Simulation summary

| compound | symmetry | functional | remark | alloy formation enthalpy from the C2/m parent compounds Sb2AsPF and Sb2AsNF [meV/atom] |
|---|---|---|---|---|
| Sb4As2PNF2 | #8 | DFT-PBE | doubtful: the cell and its end members may not have kept one structure | 26.21 |